First-principles data

Formula  Symmetry  System  Method  Remark  Result
Sr2CdAs2  Cmc21  -  r2SCAN+rVV10  -  heat of formation -1.0 eV/atom
MgTiON  P4/nmm  -  r²SCAN  -  volumetric mass density 4.48 g/cm^3; decomposition energy (negative if stable) 64 meV per atom; cohesive energy 5.90 eV/atom; N(E_F) 0.21 per eV per atom
Be2SiS2Br4  Ibam  (310) surface plane  r²SCAN  -  surface energy γ 0.0 J/m^2
Ba2CeYTi2N6  Cc  -  r²SCAN  -  volume 17 Å³/atom
MnFeGe  P-62m  (20-21) surface plane  r²SCAN  perhaps lowered by a distortion  surface energy γ 1.5 J/m^2
Li3Zn4NbSe4S4  P-4  Cu interstitial  r²SCAN  with one Li atom pushed out of its site  V(host + one Cu atom) − V(host) -1.7 Å^3
Cs5AsS4  Cmc21  -  HSE06+D3  -  net magnetic moment μ 0.0 μ_B/atom
ferberite (FeWO4)  P2/c  -  HSE06  -  theoretical bandgap 2.1 eV